First-principles data

TcGe<sub>2</sub> in I4/mmm, tetragonal by PBEsol -> density 9.26 g/cm³, energy above competing phases 163 meV/atom, states at Fermi level 0.64 per eV per atom
Sr<sub>3</sub>PbS<sub>4</sub> in I4/mmm, tetragonal by r²SCAN+rVV10 -> density 4.60 g/cm³, energy above competing phases 1 meV/atom, cohesive energy 4.69 eV/atom
CdGa<sub>2</sub>GeAs<sub>4</sub> in I-4, tetragonal by r²SCAN+rVV10 -> density 5.46 g/cm³, energy above competing phases 31 meV/atom, cohesive energy 3.22 eV/atom
In<sub>4</sub>S<sub>3</sub> in P2/m, monoclinic by r2SCAN -> density 4.83 g/cm³, energy above competing phases 39 meV/atom, cohesive energy 3.20 eV/atom
BiO<sub>2</sub> in P6/mmm, hexagonal by r2SCAN -> density 4.04 g/cm³, energy above competing phases 393 meV/atom, cohesive energy 3.33 eV/atom, states at Fermi level 0.07 per eV per atom
HfTa<sub>2</sub>O<sub>6</sub> in P4<sub>2</sub>/mnm, tetragonal by r2SCAN -> density 9.74 g/cm³, energy above competing phases 103 meV/atom, cohesive energy 7.46 eV/atom
Zn4MnO5 in I-4m2 by r²SCAN+U -> density 5.46 g/cm³, energy above competing phases 10 meV/atom
Lu<sub>5</sub>Zr<sub>3</sub>Co<sub>16</sub> in P3m1, trigonal by r2SCAN -> density 10.03 g/cm³, energy above competing phases 20 meV/atom, cohesive energy 4.97 eV/atom, states at Fermi level 0.78 per eV per atom
Sn<sub>4</sub>Sb<sub>3</sub> in R-3m, rhombohedral by rev-vdW-DF2 -> density 6.68 g/cm³, energy above competing phases -14 meV/atom, states at Fermi level 0.34 per eV per atom
CuAg2In7 in I4/mmm, no spin by r2SCAN -> density 7.87 g/cm³, cohesive energy 2.65 eV/atom, states at Fermi level 0.347 per eV per atom
CaRhAl<sub>4</sub>As<sub>2</sub> in R-3m, rhombohedral by r2SCAN -> density 4.18 g/cm³, cohesive energy 4.30 eV/atom, states at Fermi level 0.10 per eV per atom
Po<sub>3</sub>Se<sub>4</sub> in P3<sub>1</sub>21, trigonal by r²SCAN+rVV10 -> density 7.47 g/cm³, energy above competing phases 9 meV/atom, cohesive energy 2.65 eV/atom